DFT results

An O atom (bonded to 2 In, 1 Ga and 1 Zn; 3.43 Å from the defect) at an O vacancy holding one H (charge -1; as H on metal; the missing O was bonded to 3 In; nearest metals In at 1.6 Å, In at 1.9 Å, In at 2.1 Å, Zn at 3.0 Å and Zn at 3.3 Å) in a-InGaZnO$_4$ (low density, 4.75 g/cc) was studied in LAK on r²SCAN geometries (remark: such values missed their lab check; a learned potential made the glass; it may ionize in a larger cell; metals trap two of the electrons, and in HSE06 such forms are almost never as stable as charge +1), where its quadrupole coupling C_Q of ¹⁷O equals -2.34 MHz.

An O atom (bonded to 1 In and 2 Ga; 2.51 Å from the defect) at interstitial H (charge -1; as H on metal; nearest metals In at 1.8 Å, Ga at 2.7 Å, In at 2.9 Å, Ga at 3.3 Å and Ga at 3.7 Å) in amorphous In-Ga-Zn oxide (In:Ga:Zn = 2:2:1) was studied in HSE06 on r²SCAN geometries (remark: such values missed their lab check; a learned potential made the glass; usually not the lowest form at this charge; includes a lasting rearrangement of the glass), where its quadrupole coupling C_Q of ¹⁷O equals 5.38 MHz.

Within LAK on r²SCAN geometries, an O atom (bonded to 1 In, 1 Ga and 1 Zn at 1.84 to 2.05 Å) in amorphous 5:1:6 indium-gallium-zinc oxide (defect-free, quenched sample 3) (remark: such values missed their lab check; a learned potential made the glass) is found to have a quadrupole coupling C_Q of ¹⁷O of 4.33 MHz.

An O atom (bonded to 3 In; 3.68 Å from the defect) at an O vacancy (charge 0; the missing O was bonded to 3 In; nearest metals In at 1.7 Å, In at 2.1 Å, In at 2.3 Å, In at 3.3 Å and In at 4.0 Å) in amorphous In$_2$O$_3$ was studied in HSE06 on r²SCAN geometries (remark: such values missed their lab check; a learned potential made the glass; the structure isn't a minimum in HSE06; it may ionize in a larger cell), where its quadrupole coupling C_Q of ¹⁷O equals 5.17 MHz.

An O atom (bonded to 2 In and 2 Zn; 3.94 Å from the defect) at an O vacancy holding two H (charge +2; as one H on metal and a hydroxyl; the missing O was bonded to 3 In; nearest metals In at 1.9 Å, In at 2.1 Å, In at 2.3 Å, In at 3.1 Å and Ga at 3.3 Å) in amorphous 2:1:1 indium-gallium-zinc oxide was studied in HSE06 on r²SCAN geometries (remark: such values missed their lab check; a learned potential made the glass), where its quadrupole coupling C_Q of ¹⁷O equals -2.28 MHz.

An O atom (bonded to 1 In and 3 Zn; 3.61 Å from the defect) at an O vacancy (charge 0; the missing O was bonded to 1 In, 1 Ga and 1 Zn; nearest metals Ga at 1.6 Å, Zn at 1.7 Å, In at 2.3 Å, In at 3.0 Å and Zn at 3.1 Å) in amorphous 4:2:3 indium-gallium-zinc oxide was studied in LAK on r²SCAN geometries (remark: such values missed their lab check; a learned potential made the glass), where its quadrupole coupling C_Q of ¹⁷O equals 2.38 MHz.

An O atom (bonded to 1 In, 1 Ga and 1 Zn at 1.85 to 2.19 Å) in amorphous 2:1:2 indium-gallium-zinc oxide (defect-free, quenched sample 3) was studied in HSE06 on r²SCAN geometries (remark: such values missed their lab check; a learned potential made the glass), where its quadrupole coupling C_Q of ¹⁷O equals 4.54 MHz.

Within LAK on r²SCAN geometries, an O atom (bonded to 3 Ga; 3.14 Å from the defect) at an O vacancy holding two H (charge 0; as two H on metals; the missing O was bonded to 3 Ga; nearest metals Ga at 1.8 Å, Ga at 1.8 Å, Ga at 2.5 Å, Ga at 3.1 Å and Ga at 3.5 Å) in amorphous Ga$_2$O$_3$ (remark: such values missed their lab check; a learned potential made the glass) is found to have a quadrupole coupling C_Q of ¹⁷O of 5.85 MHz.

Within HSE06 on r²SCAN geometries, an O atom (bonded to 3 Ga; 3.69 Å from the defect) at interstitial H (charge -1; as H on metal; nearest metals Ga at 1.5 Å, Ga at 2.8 Å, Ga at 3.1 Å, Ga at 3.3 Å and In at 3.4 Å) in amorphous indium gallium oxide with an atomic In:Ga ratio of 1:5 (remark: such values missed their lab check; a learned potential made the glass; usually not the lowest form at this charge) is found to have a quadrupole coupling C_Q of ¹⁷O of 5.81 MHz.

An O atom (bonded to 1 In, 1 Ga and 1 Zn at 1.82 to 2.03 Å) in amorphous In-Ga-Zn oxide (In:Ga:Zn = 5:1:3) (defect-free, quenched sample 2) was studied in r²SCAN with semicore states (remark: such values missed their lab check; a learned potential made the glass), where its quadrupole coupling C_Q of ¹⁷O equals 5.44 MHz.

An O atom (bonded to 2 In and 2 Zn at 2.01 to 2.25 Å) in amorphous In-Ga-Zn oxide (In:Ga:Zn = 1:3:6) (defect-free, quenched sample 4) was studied in r²SCAN (remark: such values missed their lab check; a learned potential made the glass), where its quadrupole coupling C_Q of ¹⁷O equals -1.48 MHz and its field-gradient asymmetry η equals 0.40.

Within HSE06 on r²SCAN geometries, an O atom (bonded to 1 In, 1 Ga and 2 Zn; 3.96 Å from the defect) at interstitial H (charge +1; as a hydroxyl; nearest metals Ga at 2.5 Å, Zn at 2.5 Å, In at 3.0 Å, Ga at 3.4 Å and In at 3.4 Å) in amorphous 1:4:1 indium-gallium-zinc oxide (remark: such values missed their lab check; a learned potential made the glass) is found to have a quadrupole coupling C_Q of ¹⁷O of -1.46 MHz.

An O atom (bonded to 3 In and 1 Ga; 2.46 Å from the defect) at an O vacancy (charge 0; the missing O was bonded to 1 In, 2 Ga and 1 Zn; nearest metals Ga at 1.6 Å, In at 1.7 Å, Ga at 2.5 Å, Zn at 2.6 Å and In at 3.8 Å) in amorphous 1:2:1 indium-gallium-zinc oxide was studied in HSE06 on r²SCAN geometries (remark: such values missed their lab check; a learned potential made the glass), where its quadrupole coupling C_Q of ¹⁷O equals 1.78 MHz.

An O atom (bonded to 3 In; 3.45 Å from the defect) at interstitial H (charge -1; as H on metal; nearest metals In at 1.8 Å, In at 1.9 Å, Ga at 3.1 Å, Ga at 3.3 Å and In at 3.3 Å) in amorphous 10:1:1 indium-gallium-zinc oxide was studied in HSE06 on r²SCAN geometries (remark: such values missed their lab check; a learned potential made the glass; usually not the lowest form at this charge; includes a lasting rearrangement of the glass), where its quadrupole coupling C_Q of ¹⁷O equals 2.79 MHz.

Within r²SCAN, an O atom (bonded to 1 Ga and 2 Zn; to 2 Ga and 2 Zn without the defect; 3.09 Å from the defect) at interstitial H (charge -1; as H on metal; nearest metals Zn at 1.6 Å, Zn at 1.8 Å, Ga at 2.8 Å, Ga at 2.9 Å and Ga at 3.1 Å) in amorphous gallium zinc oxide with an atomic Ga:Zn ratio of 1:2 (remark: such values missed their lab check; a learned potential made the glass; usually not the lowest form at this charge) is found to have a quadrupole coupling C_Q of ¹⁷O of -3.33 MHz and a field-gradient asymmetry η of 0.24.

An O atom (bonded to 2 In and 1 Ga; 3.97 Å from the defect) at interstitial H (charge -1; as H on metal; nearest metals In at 1.8 Å, Ga at 2.1 Å, Ga at 3.1 Å, Ga at 3.4 Å and Ga at 3.7 Å) in amorphous In-Ga oxide (In:Ga = 1:2) was studied in r²SCAN (remark: such values missed their lab check; a learned potential made the glass; usually not the lowest form at this charge), where its quadrupole coupling C_Q of ¹⁷O equals 4.28 MHz and its field-gradient asymmetry η equals 0.46.

Within HSE06 on r²SCAN geometries, an O atom (bonded to 2 In and 1 Ga; 3.46 Å from the defect) at an O vacancy (charge 0; the missing O was bonded to 2 In and 1 Ga; nearest metals In at 1.7 Å, In at 2.3 Å, Ga at 2.4 Å, Ga at 3.1 Å and Zn at 3.5 Å) in amorphous 3:1:2 indium-gallium-zinc oxide (remark: such values missed their lab check; a learned potential made the glass; it may ionize in a larger cell) is found to have a quadrupole coupling C_Q of ¹⁷O of 6.60 MHz.

Within LAK on r²SCAN geometries, an O atom (bonded to 1 In, 2 Ga and 1 Zn; 3.24 Å from the defect) at an O vacancy (charge 0; the missing O was bonded to 2 In and 1 Ga; nearest metals In at 1.6 Å, Ga at 1.9 Å, In at 2.0 Å, Ga at 3.2 Å and Ga at 3.2 Å) in amorphous In-Ga-Zn oxide (In:Ga:Zn = 1:3:2) (remark: such values missed their lab check; a learned potential made the glass) is found to have a quadrupole coupling C_Q of ¹⁷O of -1.51 MHz.

An O atom (bonded to 1 In and 3 Zn at 1.92 to 2.16 Å) in amorphous indium zinc oxide with an atomic In:Zn ratio of 1:5 (defect-free, quenched sample 2) was studied in r²SCAN with semicore states (remark: such values missed their lab check; a learned potential made the glass), where its quadrupole coupling C_Q of ¹⁷O equals 2.50 MHz.

Within LAK on r²SCAN geometries, an O atom (bonded to 3 In and 1 Ga; 2.61 Å from the defect) at an O vacancy holding one H (charge +1; as H on metal; the missing O was bonded to 1 In and 2 Ga; nearest metals Ga at 2.1 Å, In at 2.3 Å, Ga at 2.7 Å, Ga at 3.3 Å and In at 3.5 Å) in amorphous indium gallium oxide with an atomic In:Ga ratio of 3:1 (remark: such values missed their lab check; a learned potential made the glass) is found to have a quadrupole coupling C_Q of ¹⁷O of 2.93 MHz.

Within r²SCAN, an O atom (bonded to 2 In and 1 Ga at 1.85 to 2.12 Å) in amorphous indium gallium oxide with an atomic In:Ga ratio of 2:1 (defect-free, quenched sample 1) (remark: such values missed their lab check; a learned potential made the glass) is found to have a quadrupole coupling C_Q of ¹⁷O of 4.99 MHz and a field-gradient asymmetry η of 0.70.